Simulation summary

Task: estimate the DFT (PBE) result for LiInTe2(11-20) surface (P3m1) (9.2 Å film).
Answer: average nearest-neighbour interatomic distance 2.731 Å, height difference between the highest and lowest nuclei in the film 7.802 Å and minimum atomic pair distance r_min 2.653 Å

Q: What does DFT (PBE) give for MnTiSb2(11-20) surface (P-3m1) (4.0 Å film)?
A: The average nearest-neighbour interatomic distance is 2.713 Å, the height difference between the highest and lowest nuclei in the film is 2.847 Å and the minimum atomic pair distance r_min is 2.709 Å.

Q: What does DFT (PBE) give for the (0001) surface of InAl3 (P63/mmc) (5.1 Å film)?
A: The average nearest-neighbour interatomic distance is 2.913 Å, the height difference between the highest and lowest nuclei in the film is 3.551 Å and the minimum atomic pair distance r_min is 2.875 Å.

Q: What does DFT (PBE) give for PbGeCSi(11-20) surface (R3m) (5.8 Å film)?
A: The average nearest-neighbour interatomic distance is 2.091 Å, the height difference between the highest and lowest nuclei in the film is 4.717 Å and the minimum atomic pair distance r_min is 1.767 Å.

Task: estimate the DFT (PBEsol) result for ordered Na0.5Li0.5Ga4(010) surface (C2/m) (8.4 Å film).
Answer: average nearest-neighbour interatomic distance 2.634 Å, height difference between the highest and lowest nuclei in the film 6.551 Å and minimum atomic pair distance r_min 2.457 Å

Task: estimate the PBE+D3(BJ) result for a 2D slab of tetragonal SnO (4 layers).
Answer: average nearest-neighbour interatomic distance 2.243 Å, geometric thickness (center to center of the outermost atoms) 16.69 Å and average interlayer spacing 4.784 Å

Q: What does PBE+D3(BJ) give for a sheet of Sb2SeTe2 (R3m) (2 layers)?
A: The average nearest-neighbour interatomic distance is 2.946 Å, the geometric thickness (center to center of the outermost atoms) is 17.03 Å and the average interlayer spacing is 9.779 Å.

Q: What does r2SCAN+D3(BJ) give for a 2D slab of W2Mo2S5Se3 (Cm) (2 layers)?
A: The average nearest-neighbour interatomic distance is 2.430 Å, the geometric thickness (center to center of the outermost atoms) is 9.823 Å and the average interlayer spacing is 6.368 Å.

Task: estimate the rev-vdW-DF2 result for a 2D slab of rhombohedral BN (3 layers).
Answer: average nearest-neighbour interatomic distance 1.451 Å, geometric thickness (center to center of the outermost atoms) 6.548 Å and average interlayer spacing 3.273 Å

Task: estimate the DFT (PBE) result for the (100) surface of Ga4AlP5 (I-4m2) (7.8 Å film).
Answer: average nearest-neighbour interatomic distance 2.355 Å, height difference between the highest and lowest nuclei in the film 6.312 Å and minimum atomic pair distance r_min 2.336 Å

Task: estimate the DFT (PBE) result for Sr2MoRuO6(100) surface (I4/m) (11.2 Å film).
Answer: average nearest-neighbour interatomic distance 2.036 Å, height difference between the highest and lowest nuclei in the film 10.81 Å and minimum atomic pair distance r_min 1.798 Å

Task: estimate the DFT (PBEsol) result for the (0001) surface of MgAl2 (P-3m1) (21.5 Å film).
Answer: average nearest-neighbour interatomic distance 2.901 Å, height difference between the highest and lowest nuclei in the film 19.27 Å and minimum atomic pair distance r_min 2.826 Å